r2SCAN gives Sr2TiTaO6 (I4/m) a ρ of 6.63 g/cm^3, an energy relative to competing phases of -1 meV/atom, an atomization energy per atom of 6.67 eV per atom and a N(EF) of 0.23 per eV per atom. PBE predicts that rhombohedral La2Te3 (R-3m, No. 166) has a ρ of 5.15 g/cm^3, an energy relative to competing phases of 118 meV/atom and an atomization energy per atom of 4.64 eV per atom. Measurements on La2Te3 (I-43d) find a cohesive energy of 4.76 eV per atom (heats of formation). Measurements on La2Te3 (Th3P4-defect structure, I-43d) find a density of 6.6 g/cm³. PBE gives orthorhombic CsVO3 (Pbcm, No. 57) a ρ of 3.39 g/cm^3, an energy relative to competing phases of -41 meV/atom and an atomization energy per atom of 5.48 eV per atom. PBE gives orthorhombic Cs2EuMg2Te4 (Ima2, No. 46) a ρ of 4.21 g/cm^3, an energy relative to competing phases of -2 meV/atom and an atomization energy per atom of 2.91 eV per atom. r2SCAN gives CaRh2Ge2 (I4/mmm) a ρ of 7.27 g/cm^3, an energy relative to competing phases of -110 meV/atom, an atomization energy per atom of 5.01 eV per atom and a N(EF) of 0.27 per eV per atom. r2SCAN gives trigonal BaCd2P2 (P-3m1, No. 164) a ρ of 5.47 g/cm^3, an energy relative to competing phases of -85 meV/atom and an atomization energy per atom of 2.95 eV per atom. r2SCAN predicts that tetragonal Be2PdS3 (P-4m2, No. 115) has a ρ of 3.85 g/cm^3, an energy relative to competing phases of 8 meV/atom and an atomization energy per atom of 4.39 eV per atom. r2SCAN+rVV10 gives orthorhombic BaNi3Zn2Si3 (Cmcm, No. 63) a ρ of 6.23 g/cm^3, an energy relative to competing phases of 42 meV/atom, an atomization energy per atom of 4.30 eV per atom and a N(EF) of 0.37 per eV per atom.